DFT results

| Crystal | Theory | Remark | Result |
|---|---|---|---|
| vertical AlOCl/HfS$_3$ heterostructure of monolayers | r2SCAN+rVV10 with HSE06 band edges | - | barrier height for electrons going from HfS$_3$ to AlOCl 3.23 eV |
| InOBr on WSSe | r2SCAN+rVV10 with HSE06 band edges | - | barrier height for electrons going from WSSe to InOBr -0.958 eV |
| vertical In2Se3-tet/HgI$_2$ heterostructure of monolayers | r2SCAN+rVV10 with HSE06 band edges | - | barrier height for electrons going from HgI$_2$ to In$_2$Se$_3$-tet -0.103 eV |
| vertical WS$_2$/Mo$_{0.75}$W$_{0.25}$S$_2$ heterostructure of monolayers | r2SCAN+rVV10 with HSE06 band edges | - | barrier height for electrons going from Mo$_{0.75}$W$_{0.25}$S$_2$ to WS$_2$ 0.269 eV |
| vertical LaOBr/HfNBr heterostructure of monolayers | r2SCAN+rVV10 with HSE06 band edges | - | barrier height for electrons going from HfNBr to LaOBr 1.65 eV |
| Bi2Te2Se on GeI2 | r2SCAN+rVV10 with HSE06 band edges | - | barrier height for electrons going from GeI$_2$ to Bi$_2$Te$_2$Se -1.37 eV |
| vertical SnS$_2$/MoO$_3$ heterostructure of monolayers | r2SCAN+rVV10 with HSE06 band edges | - | barrier height for electrons going from MoO$_3$ to SnS$_2$ 1.47 eV |
| vertical WSi$_2$N$_4$/PtTe$_2$ heterostructure of monolayers | r2SCAN+rVV10 with HSE06 band edges | - | barrier height for electrons going from PtTe$_2$ to WSi$_2$N$_4$ 0.866 eV |
| Mg(OH)2 on WSi2N4 | r2SCAN+rVV10 with HSE06 band edges | - | barrier height for electrons going from WSi$_2$N$_4$ to Mg(OH)$_2$ 2.03 eV |
| vertical MoSeS/In2Se3-tet heterostructure of monolayers | r2SCAN+rVV10 with HSE06 band edges | - | barrier height for electrons going from In$_2$Se$_3$-tet to MoSeS -0.362 eV |
| vertical TeO$_2$/HfSe$_3$ heterostructure of monolayers | r2SCAN+rVV10 with HSE06 band edges | - | barrier height for electrons going from HfSe$_3$ to TeO$_2$ 1.70 eV |
| vertical CdBr$_2$/GaGeTe heterostructure of monolayers | r2SCAN+rVV10 with HSE06 band edges | - | barrier height for electrons going from GaGeTe to CdBr$_2$ 0.207 eV |
| MgBr2 on PtO2 | r2SCAN+rVV10 with HSE06 band edges | - | barrier height for electrons going from PtO$_2$ to MgBr$_2$ 2.66 eV |
| vertical InSe/MoSe$_2$ heterostructure of monolayers | r2SCAN+rVV10 with HSE06 band edges | - | barrier height for electrons going from MoSe$_2$ to InSe -0.227 eV |
| vertical MgBr$_2$/PtS$_2$ heterostructure of monolayers | r2SCAN+rVV10 with HSE06 band edges | - | barrier height for electrons going from PtS$_2$ to MgBr$_2$ 2.12 eV |
| vertical SnSb$_2$Te$_4$/TiNBr heterostructure of monolayers | r2SCAN+rVV10 with HSE06 band edges | unreliable, as it has next to no gap | barrier height for electrons going from TiNBr to SnSb$_2$Te$_4$ 0.251 eV |
| vertical PtS$_2$/In2Se3-oct heterostructure of monolayers | r2SCAN+rVV10 with HSE06 band edges | - | barrier height for electrons going from In$_2$Se$_3$-oct to PtS$_2$ 1.10 eV |
| WTe2 on MoSeS | r2SCAN+rVV10 with HSE06 band edges | - | barrier height for electrons going from MoSeS to WTe$_2$ 0.694 eV |
| vertical MoSe$_2$/GaTe heterostructure of monolayers | r2SCAN+rVV10 with HSE06 band edges | - | barrier height for electrons going from GaTe to MoSe$_2$ -0.256 eV |
| vertical Mo$_{0.5}$W$_{0.5}$S$_2$/HfS$_2$ heterostructure of monolayers | r2SCAN+rVV10 with HSE06 band edges | - | barrier height for electrons going from HfS$_2$ to Mo$_{0.5}$W$_{0.5}$S$_2$ 0.842 eV |
| vertical ZrSe$_3$/In2Se3-tet heterostructure of monolayers | r2SCAN+rVV10 with HSE06 band edges | - | barrier height for electrons going from In$_2$Se$_3$-tet to ZrSe$_3$ -0.565 eV |
| TeO2 on MoS2 | r2SCAN+rVV10 with HSE06 band edges | - | barrier height for electrons going from MoS$_2$ to TeO$_2$ 1.19 eV |
| vertical HfSeS/Mo$_{0.5}$W$_{0.5}$S$_2$ heterostructure of monolayers | r2SCAN+rVV10 with HSE06 band edges | - | barrier height for electrons going from Mo$_{0.5}$W$_{0.5}$S$_2$ to HfSeS -0.700 eV |
| vertical HfSeS/Mo$_{0.25}$W$_{0.75}$Te$_2$ heterostructure of monolayers | r2SCAN+rVV10 with HSE06 band edges | unreliable, as it has next to no gap | barrier height for electrons going from Mo$_{0.25}$W$_{0.75}$Te$_2$ to HfSeS -1.04 eV |